Calculated properties

Q: What does r²SCAN on r²SCAN+rVV10 geometries give for a surface Hf atom (bonded to 5 O and F, and to N of the adsorbate; 3.3 Å below the adsorbate-free surface's top heavy atom) beside intact adsorbed SiMe3(NMe2) on amorphous HfO₂ with a surface fluorine density of 6.7 nm⁻² (coverage 0.84 per nm²) (remark: one small patch, and a learned potential made the glass; the surface is metastable, as it has a lower form)?
A: The ground-state q_Bader(Hf) is 2.64 e and the Q_Bader of Hf (final state, incl. core-hole charge) is 2.77 e.

Q: What does r²SCAN on r²SCAN+rVV10 geometries give for a Hf atom (in CH3Cl2HfO; bonded to O and 2 Cl, and to 2 O of the surface) of the adsorbed product of the step O-HfCl3* + MeOH → O-HfCl2(OMe)* + HCl (earlier: HfCl4 binds at O-H and loses Cl as HCl) on α-cristobalite SiO₂(101) surface with 4.9 single silanol groups per nm² (coverage 0.61 per nm²) (remark: the product may have lower forms)?
A: The ground-state q_Bader(Hf) is 2.51 e, the Q_Bader of Hf (final state, incl. core-hole charge) is 2.60 e and the core-hole-induced increase in the adsorbate's Bader electron count (overestimates CT) is 0.28.

Q: What does DFT (r2SCAN) give for a Hf_In-Oᵢ pair in indium gallium zinc oxide (InGaZnO₄) (P2/m) (Ga and Zn ordered in rows, charge -1, on the O site with 1 Zn at 1.98 Å and 3 In at 2.15 to 2.17 Å and the In site with 6 O at 2.15 to 2.21 Å, atom: Hf with 7 O at 2.04 to 2.26 Å, part of the defect)?
A: The Hf Bader charge q (ground state) is 2.62 e.

Task: estimate the DFT (r2SCAN) result for a Hf atom (bonded to 7 O at 2.09 to 2.27 Å; 2.3 Å from the defect's centre; 2.8 Å into the orthorhombic Hf0.5Zr0.5O2 from the electrode's outer plane that the polarization points away from) at an O vacancy (3.9 Å into the orthorhombic Hf0.5Zr0.5O2 from the electrode's outer plane that the polarization points away from) in a stack of W(001)/orthorhombic Hf₀.₅Zr₀.₅O₂/W(001) stack with 6.0 extra O atoms per nm² (remark: one small model of the interface; the stack has a lower, rebuilt form; includes a wider rearrangement of the stack).
Answer: q_Bader(Hf) in the ground state 2.71 e and increase in electron population on the core-hole atom from states within about 1 eV of the Fermi energy 0.41

Q: What does DFT (r2SCAN) give for a Hf atom (bonded to 5 O at 2.05 to 2.20 Å and 1 W at 2.83 Å; 2.6 Å into the amorphous HfO2 from the electrode's outer plane) in a stack of a-HfO₂ with W(110) top and bottom electrodes (remark: one small model of the interface; the stack has a lower, rebuilt form)?
A: The q_Bader(Hf) in the ground state is 2.38 e and the increase in electron population on the core-hole atom from states within about 1 eV of the Fermi energy is 0.44.

Task: estimate the DFT (r2SCAN) result for a Hf atom (bonded to 6 O at 2.07 to 2.45 Å and 1 C at 2.12 Å; bonded to the added C; 2.8 Å into the orthorhombic Hf0.5Zr0.5O2 from the electrode's outer plane that the polarization points towards) at interstitial C (1.4 Å outside the electrode's outer plane that the polarization points towards) in a stack of orthorhombic Hf₀.₅Zr₀.₅O₂ sandwiched between two TiN(111) electrodes with 5.6 extra O/nm² (remark: one small model of the interface; the oxide has a head-to-head domain wall; includes a wider rearrangement of the stack).
Answer: q_Bader(Hf) in the ground state 2.52 e and increase in electron population on the core-hole atom from states within about 1 eV of the Fermi energy 0.43

Q: What does r²SCAN on r²SCAN+rVV10 geometries give for a Hf atom (bonded to 4 F, and to N of the surface) of intact adsorbed HfF4 on NH₂- and NH-covered beta-phase Si₃N₄(0001) (6.0 and 6.0 per nm², respectively) (coverage 0.67 per nm²) (remark: less sure, as electrons probably drifted into a level that the hole pulls down)?
A: The Q_Bader of Hf (final state, incl. core-hole charge) is 2.90 e and the core-hole-induced increase in the adsorbate's Bader electron count (overestimates CT) is 0.29.

Q: What does DFT (r2SCAN) give for a Va_O-Va_Zr pair in ordered Hf₀.₅Zr₀.₅O₂ (Pc) (polar orthorhombic phase, Hf and Zr in alternate (001) planes, charge -2, on the O site with 2 Zr at 2.04 to 2.16 Å and 1 Hf at 2.13 Å)?
A: The Q_Hf (Bader, single atom at r = 3.5 Å from the defect centre) is 2.64 e, the Q_Zr (Bader, single atom at r = 3.5 Å from the defect centre) is 2.63 e, the Q_O (Bader, single atom at r = 3.8 Å from the defect centre) is -1.36 e and the Q_Hf (Bader, single atom at r = 4.0 Å from the defect centre) is 2.63 e.

Q: What does r²SCAN on r²SCAN+rVV10 geometries give for a Hf atom (bonded to 4 Br, and to 3 O of the surface) of intact adsorbed HfBr4 on OH-terminated 4H-SiC(0001) (one OH per surface Si atom) (coverage 1.02 per nm²) (remark: an idealized termination)?
A: The ground-state q_Bader(Hf) is 2.39 e, the Q_Bader of Hf (final state, incl. core-hole charge) is 2.31 e and the core-hole-induced increase in the adsorbate's Bader electron count (overestimates CT) is 0.25.

Task: estimate the r²SCAN+rVV10 result for Hf single atom on defective free-standing 1H-WS₂ monolayer with a four-atom vacancy (1 W + 3 neighbouring S) cut from the upper side (where it lands from above).
Answer: q_Bader(Hf) 1.64 e, Hirshfeld-partitioned spin magnetization on Hf 0.28 Bohr magnetons, total magnetic moment 2 Bohr magnetons, shortest Hf-S distance 2.44 Å and shortest Hf-W distance 3.09 Å

Task: estimate the DFT (r2SCAN) result for Hf interstitial in a-Ru₅₀Ta₅₀ (relaxed from the largest voids, mean over sites) (remark: a learned potential made the glass).
Answer: Q_B(Hf) at the TS of the lowest-E_a hop 1.25 e, V_B(Hf) at the TS of the lowest-E_a hop 14.2 Å^3, magnetic moment of Hf at the saddle point of the jump with the lowest migration barrier 0.0 Bohr magnetons and nearest-neighbor distance of Hf at the saddle point of the lowest-barrier hop 2.53 Å

Task: estimate the DFT (r2SCAN) result for a Hf atom (bonded to 6 O at 1.98 to 2.17 Å; 3.4 Å into the monoclinic HfO2(001) from the electrode's outer plane) in a stack of monoclinic HfO₂(001) film with TaC(001) top and bottom electrodes (remark: one small model of the interface).
Answer: q_Bader(Hf) in the ground state 2.66 e and increase in electron population on the core-hole atom from states within about 1 eV of the Fermi energy 0.73

Q: What does r²SCAN on r²SCAN+rVV10 geometries give for a Hf atom (bonded to 4 Cl, and to 2 Ir of the surface) of intact adsorbed HfCl4 on adsorbate-free Ir(111) (coverage 0.98 per nm²)?
A: The ground-state q_Bader(Hf) is 2.15 e, the Q_Bader of Hf (final state, incl. core-hole charge) is 1.95 e and the core-hole-induced increase in the adsorbate's Bader electron count (overestimates CT) is 1.00.

Q: What does r²SCAN on r²SCAN+rVV10 geometries give for a Hf atom (in Cl3Hf; bonded to 3 Cl, and to 2 Si of the surface) of the adsorbed product of the step HfCl4 → HfCl3* + Cl* on clean Si(100)-p(2×2) with buckled dimers (coverage 0.85 per nm²) (remark: the product may have lower forms)?
A: The ground-state q_Bader(Hf) is 2.11 e.

Q: What does DFT (r2SCAN) give for a Hf atom (bonded to 5 O at 2.00 to 2.28 Å and 1 N at 2.12 Å; bonded to the added N; 2.9 Å into the amorphous HfO2 from the electrode's outer plane) at interstitial N (2.1 Å into the amorphous HfO2 from the electrode's outer plane) in a stack of a-HfO₂/a-SiO₂ MIM structure (TiN(001) electrodes, added O dose of 1.7 × 10¹⁴ atoms/cm²) (remark: one small model of the interface; includes a wider rearrangement of the stack)?
A: The q_Bader(Hf) in the ground state is 2.67 e and the increase in electron population on the core-hole atom from states within about 1 eV of the Fermi energy is 0.27.

Task: estimate the r²SCAN on r²SCAN+rVV10 geometries result for a Hf atom (bonded to 4 F, and to 3 O of the surface) of intact adsorbed HfF4 on (0001)-oriented α-Al₂O₃ with its surface hydroxylated to 15.3 bridging OH per nm² (coverage 0.73 per nm²).
Answer: ground-state q_Bader(Hf) 2.75 e, Q_Bader of Hf (final state, incl. core-hole charge) 2.98 e and core-hole-induced increase in the adsorbate's Bader electron count (overestimates CT) 0.29

Task: estimate the r²SCAN on r²SCAN+rVV10 geometries result for a Hf atom (bonded to 4 Br, and to 3 Cu of the surface) of intact adsorbed HfBr4 on bare Cu(111) (coverage 1.14 per nm²).
Answer: ground-state q_Bader(Hf) 1.95 e, Q_Bader of Hf (final state, incl. core-hole charge) 1.56 e and core-hole-induced increase in the adsorbate's Bader electron count (overestimates CT) 1.16

Task: estimate the r²SCAN+rVV10 result for one Hf atom on free-standing monolayer 1H-WSe2 with two Se vacancies, one in each face and as close as they can be (where it lands).
Answer: q_Bader(Hf) 1.21 e, Hirshfeld-partitioned spin magnetization on Hf 0.00 Bohr magnetons, total magnetic moment 0 Bohr magnetons and shortest Hf-W distance 2.65 Å

Q: What does DFT (r2SCAN) give for the point defect N_O in HfO₄Si (I4₁/amd) (charge -1, atom: Hf with 1 N at 2.02 Å and 7 O at 2.13 to 2.33 Å, 2.0 Å from the defect)?
A: The Hf Bader charge q (ground state) is 2.66 e and the Δq_Bader(Hf) relative to the pristine bulk is -0.08 e.

Q: What does DFT (r2SCAN) give for Hf on Mo's site at the stacking fault on (110) in MoSi2 (I4/mmm) (with a shift of 1/4[1-11])?
A: The hafnium Bader net charge at the nearest site to the fault plane is 1.22 e, the d_min(Hf–X) at the site nearest the fault plane, X = any neighboring atom is 2.599 Å, the Bader charge of Hf far from the fault is 1.18 e, the shortest interatomic distance to Hf at a site far from the fault is 2.623 Å and the V_rel (far from the fault) is 7.0 Å^3.

Task: estimate the DFT (r2SCAN) result for a Hf atom (bonded to 5 O at 2.06 to 2.25 Å and 2 Pt at 2.72 to 3.27 Å; 2.5 Å into the monoclinic HfO2(010) from the electrode's outer plane) in a stack of monoclinic HfO2(010) between Pt(111) electrodes (remark: one small model of the interface).
Answer: q_Bader(Hf) in the ground state 2.58 e and increase in electron population on the core-hole atom from states within about 1 eV of the Fermi energy 0.18

Task: estimate the DFT (r2SCAN) result for a Hf atom (bonded to 6 O at 2.00 to 2.40 Å; 5.4 Å into the monoclinic HfO2(010) from the electrode's outer plane) in a stack of monoclinic HfO2(010) between TiN(001) electrodes (remark: one small model of the interface; the stack has a lower, rebuilt form).
Answer: q_Bader(Hf) in the ground state 2.70 e

Task: estimate the r²SCAN on r²SCAN+rVV10 geometries result for a Hf atom (bonded to 3 N and 5 C) of intact adsorbed HfCp(NMe2)3 on bare W(110) (coverage 0.88 per nm²).
Answer: ground-state q_Bader(Hf) 2.08 e, Q_Bader of Hf (final state, incl. core-hole charge) 1.71 e and core-hole-induced increase in the adsorbate's Bader electron count (overestimates CT) 1.12